Calculated properties

PBEsol gives a sheet of SnTiSe₃Te a theoretical VBM–CBM gap of 0.00 eV.
HSE06 gives Al₃PAs₂ (No. 156) (lattice parameters set to Ga₃PAs₂ values) a theoretical VBM–CBM gap of 2.11 eV.
PBEsol gives Zr4TiN5 (R-3m) (+1% biaxial strain in the (0001) plane, other dimensions held) a theoretical VBM–CBM gap of 0.00 eV.
MS2 predicts that Y₂GaInN₄ (No. 119) (lattice parameters set to Y₂ScInN₄ values) has a theoretical VBM–CBM gap of 1.11 eV.
PBEsol gives Sr4CuCoN4 (C2/m) (+1% biaxial strain in the (001) plane) (remark: doubtful: the gap is so narrow that the bands may be crossed or inverted) a theoretical VBM–CBM gap of 0.12 eV.
RPBE+D3 gives Ga₄TeSe₂S (No. 156) (-2.4% equibiaxial strain in (0001)) a theoretical VBM–CBM gap of 0.69 eV.
PBE gives sodium oxide (Na₂O) (No. 224) a theoretical VBM–CBM gap of 0.67 eV.
PBEsol gives Sn5Ge4Si (Cm) (+2% uniaxial strain along [010]) a theoretical VBM–CBM gap of 0.00 eV.
PBEsol predicts that Tl2ClBr (P4/mmm) has a theoretical VBM–CBM gap of 1.93 eV.
HSE06@PBE gives AgYS₂ (No. 166) a theoretical VBM–CBM gap of 3.25 eV.
PBE gives TaMo3Se8 (Imm2) (+1% biaxial strain in the (010) plane, other dimensions held) a theoretical VBM–CBM gap of 0.00 eV.
PBE0@PBE gives wurtzite zinc sulfide (No. 186) a theoretical VBM–CBM gap of 4.36 eV. Measurements on it find a band gap of 3.91 eV (2H, 2 K, gap at Gamma).